First-principles data

HSE run on alpha-quartz-type GaAsO4 in P3121 finished: computed band gap = 5.41 eV
r²SCAN run on Hf3C2Sb2 in R-3m, (0001) surface (remark: on (0001), next to Sb) finished: energy of H2O's fragments side by side in r2SCAN = 2.03 eV